DFT results

[HSE] GaAl₆P₃As₄ (#2), neutral arsenic vacancy defect (v_As) (next to 4 Al and 2 Ga), 28 atoms per supercell, pure elements as reference (remark: doubtful: it includes the strain energy of another functional's geometry): defect formation enthalpy ΔH_f = 0.23 eV
[r2SCAN-L] RaCoO₆At (#149), neutral oxygen vacancy defect (v_O), 27 atoms per supercell, pure elements as reference (remark: doubtful: it includes the strain energy of another functional's geometry): defect formation enthalpy ΔH_f = 1.41 eV
[r2SCAN+D3(BJ)] Sb₂STe₂ (#2), neutral tellurium vacancy defect (v_Te) (site 1 of 3), 30 atoms per supercell, pure elements as reference: defect formation enthalpy ΔH_f = 1.32 eV
[rVV10] TaPtTe₅ (#11), neutral tantalum interstitial (Taᵢ), 28 atoms per supercell, pure elements as reference: defect formation enthalpy ΔH_f = 2.07 eV
[WC] Pb3Sn3Se2Te4 (Cm), neutral Pb vacancy (site 1 of 3), 36-atom cell, from the pure elements (remark: doubtful: it includes the strain energy of another functional's geometry): defect formation enthalpy ΔH_f = 1.48 eV
[r²SCAN] Sc₄HfTiO₁₀ (#8), neutral scandium vacancy defect (v_Sc) (site 3 of 4), 48 atoms per supercell, pure elements as reference: defect formation enthalpy ΔH_f = 15.00 eV
[PET-OMAD-S (machine-learned potential)] Ba2ZnGa4Ge3 (P-4m2), neutral Ba vacancy, 30-atom cell, from the pure elements: defect formation enthalpy ΔH_f = 2.75 eV
[r²SCAN] RbGaSbH (#156), neutral neon at an interstitial site (Neᵢ), 36 atoms per supercell, pure elements as reference: defect formation enthalpy ΔH_f = 0.61 eV
[r2SCAN+D3(BJ)] MgSc₆Cu₅ (#65), neutral scandium-on-copper antisite defect (Sc_Cu) (site 3 of 3), 36 atoms per supercell, pure elements as reference: defect formation enthalpy ΔH_f = 1.72 eV
[HSE] Mo₂SSe₂Te (#31), neutral molybdenum vacancy defect (v_Mo) (next to 3 S and 3 Se), 24 atoms per supercell, pure elements as reference (remark: doubtful: it includes the strain energy of another functional's geometry): defect formation enthalpy ΔH_f = 5.74 eV
[PET-MAD-S 1.6 (machine-learned potential)] TaNbCN (P63mc), neutral C vacancy, 32-atom cell, from the pure elements: defect formation enthalpy ΔH_f = 1.39 eV
[PET-OMat-S (machine-learned potential)] La8Ge5Te (I-4), neutral La vacancy (9-fold site), 28-atom cell, from the pure elements: defect formation enthalpy ΔH_f = 2.03 eV
[optB86b-vdW] Mn₅FeGe₃ (#193), neutral germanium vacancy defect (v_Ge), 36 atoms per supercell, pure elements as reference (remark: doubtful: it includes the strain energy of another functional's geometry): defect formation enthalpy ΔH_f = 1.77 eV
[MACE-MPA-0 (machine-learned potential)] In3Ga4AlSb8 (Cm), neutral Al-on-In antisite (site 2 of 3), 48-atom cell, from the pure elements: defect formation enthalpy ΔH_f = -0.20 eV
[SevenNet-0 (machine-learned potential)] HfCoSn (P-62c), neutral Sn-on-Co antisite (9-fold site), 36-atom cell, from the pure elements: defect formation enthalpy ΔH_f = 2.85 eV
[HSE] Mg2Cd4S3Se3 (P3m1), neutral Se interstitial, 36-atom cell, from the pure elements: defect formation enthalpy ΔH_f = 1.60 eV